First-principles data

When HfZr2CN2 (space group P-3m1) is calculated with PBEsol, the bulk elastic modulus is 257 GPa. We ran PBEsol on InAlN2 (indium aluminum nitride) (space group R-3m) and found that its bulk elastic modulus is 215 GPa.